| formula | symmetry | system | functional | calculated widest gap near the Fermi level [eV] | calculated gap between filled and empty levels [eV] | experiment |
|---|---|---|---|---|---|---|
| 1T-TiS2 | P-3m1 | C substituting for S, 1 in 18 | HSE | 0.784 | 0.000 | undoped TiS2 (C6, P-3m1): optical gap 0.7 eV (298 K, Ti1+xS2, x near 0) |